When PtSmP [P-6m2, #187] is calculated with r²SCAN, the σ_abs/V for a small spherical nanoparticle in water at λ = 400–700 nm is 16 μm²/μm³ and the σ_abs/V for a small spherical nanoparticle in water at λ = 700–1350 nm is 5.8 μm²/μm³.
We ran r²SCAN on CmCr2B6 [Immm, #71] and found that its net magnetic moment is 5.69 μB per formula unit, its magnetization is 0.80 T and its spin polarization ratio at the Fermi level is 13 %.
When PdLu2O4 [Cmce, #64] is calculated with r²SCAN shifted to the HSE06 gap, the computed absorption onset relative to the band gap is 0.75 eV, the photon energy at which the direct absorption coefficient reaches 10 μm⁻¹ is 2.90 eV, the α at 589 nm (direct transitions only) is 0.00 per μm and the ideal PCE at 0.5 μm absorber thickness (direct transitions only) is 4.9 %.
We ran r²SCAN on PdMg2Ca [Cmcm, #63] (remark: metallic, and in good metals electrons carry most of the heat) and found that its ratio of bulk to shear moduli (K/G) is 2.32, its P-wave velocity VP is 4.55 km/s, its shear wave velocity is 2.38 km/s, its average sound speed v_avg is 2.66 km/s, its characteristic Debye temperature Θ is 278 K and its minimum lattice thermal conductivity κ_min is 0.64 W/(m K).
When Al3CrHf2 [P63/mmc, #194] is calculated with r²SCAN, the elastic modulus c11 is 246 GPa, the elastic modulus c12 is 57.2 GPa, the elastic modulus c13 is 64.0 GPa, the elastic modulus c33 is 248 GPa and the elastic modulus c44 is 106 GPa.
We ran r²SCAN+rVV10 on Yb2ZnSe4 [Fd-3m] and found that its N(EF) is 0.38 per eV per atom.
When alpha-HgNa is calculated with r²SCAN, the closest Hg–Hg contact distance is 3.01 Å and the dNN(Na–Hg) is 3.11 Å.
We ran r²SCAN shifted to the HSE06 gap on WMgSrRaO6 [F-43m, #216] and found that its long-wavelength index of refraction is 2.07, its high-frequency dielectric constant is 4.30, its refractive index at a wavelength of 589 nm is 2.13, its Abbe value is 27, its photon energy at which the direct absorption coefficient reaches 1 μm⁻¹ is 4.63 eV and its computed absorption onset relative to the band gap is 0.29 eV.
When Mo2PrTlO8 [P4/nnc, #126] is calculated with r²SCAN, the Bader volume averaged over Tl sites is 29.6 Å^3, the Bader volume averaged over Pr sites is 16.8 Å^3, the Bader volume averaged over Mo sites is 10.7 Å^3 and the Bader volume averaged over O sites is 15.5 Å^3.
We ran r²SCAN+U on CrMnTeO6 [C2/c, #15] and found that its magnetization M is 0.78 μB/atom.
When Rh6CoV2 [Fmmm, #69] is calculated with r²SCAN, the mean net atomic charge of V from Bader analysis is 1.26 e, the mean net atomic charge of Co from Bader analysis is 0.08 e and the mean net atomic charge of Rh from Bader analysis is -0.43 e.
We ran r²SCAN+rVV10 on AgRb2Br3Cl [Amm2, #38] and found that its magnetization M is 0.00 μB/atom.